[ωB97X-D3(BJ)] gaseous NiO(OH), name: hydroxooxonickel: shortest Ni–O bond length (central atom to ligand) = 1.663 Å, longest center-to-ligand Ni–O distance = 1.747 Å, bond angle ∠(O–Ni–O) = 175 deg